We ran r2SCAN+rVV10 on a top Al atom (originally bonded to 5 F) carrying 2 CO on AlF$_3$ in the amorphous phase (surface area of 1.39 nm² per cell) (remark: a state may be metastable; one site of one small amorphous model) and found that its net Bader charge on the Al atom is 2.63 e, its combined Bader charge of the ligands is 0.06 e, its Al atom outward displacement is -0.13 Å, its shortest Al–surface bond length is 1.75 Å and its number of remaining Al–surface bonds is 4.